Q: What does LDA give for In4Cu (space group Im-3m, No. 229)?
A: The calculated band gap is 0.00 eV.

Task: estimate the PBEsol result for ordered Pb3Cd2Se2Te0.5S2.5 (space group Pm, No. 6) (-1.5% uniaxial strain along [100]).
Answer: calculated band gap 0.24 eV

Q: What does HSE06 give for Mg2Ge2BiSb3 (space group C2, No. 5)?
A: The calculated band gap is 0.60 eV.

Task: estimate the HISS result for AlAg2Ti (space group Fm-3m, No. 225) (on the lattice of TiCu2Al).
Answer: calculated band gap 0.00 eV

Q: What does BLYP give for MoLa6O12 (space group R-3, No. 148)?
A: The calculated band gap is 2.67 eV.

Q: What does HSE06 give for PtPdSi2 (space group P4mm, No. 99) (+1% uniaxial strain along [100])?
A: The calculated band gap is 0.00 eV.

Q: What does GW (G₀W₀@PBEsol) give for Hf2PtS2Se4 (space group Cm)?
A: The calculated band gap is 1.47 eV.

Q: What does r2SCAN give for ordered Hg0.5Zn0.5Se0.875Te0.125 (space group P3m1, No. 156)?
A: The calculated band gap is 0.00 eV.